formula & case & method & remark & energetically favored charge state with the Fermi level at the top of the valence band of amorphous In3GaZn2O8 [e] & q at E_F = E_CBM of amorphous In3GaZn2O8 [e] \\
\hline
carbon on the oxygen site near the interface of a-HfO2 on a-In3GaZn2O8 & in the amorphous In3GaZn2O8, 2.5 Å away from interface 1 & HISS & one site in one model; shallow levels aren't counted; includes a wider rearrangement of the stack; its depth differs with its charge & 6 & 2 \\